Calculated properties

[r2SCAN+rVV10] double selenium vacancy on adjacent sites of one atomic plane in suspended monolayer 2H-WSe2: equilibrium charge state at midgap = 0.00 e
[HSE06] P substituting for Te in free-standing monolayer 2H-WTe2: equilibrium charge state at midgap = -1 e, most positive stable charge state = 0.00 e, lowest accessible stable charge state q = -1 e
[rev-vdW-DF2] Cl on P's site in free-standing monolayer phosphorene: equilibrium charge state at midgap = 0.00 e
[dielectric-dependent range-separated hybrid r2SCAN] vacancy of S in free-standing monolayer MoS2 (2H) under 2% biaxial compression (remark: a charge is only barely stable): equilibrium charge state at midgap = 0.00 e, most positive stable charge state = 1 e, lowest accessible stable charge state q = -1 e
[rev-vdW-DF2] substitutional O at one Te site next to a vacant Te site in the same Te plane of freestanding single-layer 2H-MoTe2: equilibrium charge state at midgap = 0.00 e
[HSE06] Cl on S's site in free-standing monolayer PdS2 (pentagonal): equilibrium charge state at midgap = 0.00 e, most positive stable charge state = 0.00 e, lowest accessible stable charge state q = -1 e
[r2SCAN+rVV10] substitutional Ga on the B site (Ga_B) in freestanding monolayer h-BN: equilibrium charge state at midgap = 0.00 e
[dielectric-dependent range-separated hybrid r2SCAN] substitutional O on the Cl site in freestanding BiOCl monolayer (remark: a charge is only barely stable): equilibrium charge state at midgap = -1 e, most positive stable charge state = 2 e, lowest accessible stable charge state q = -1 e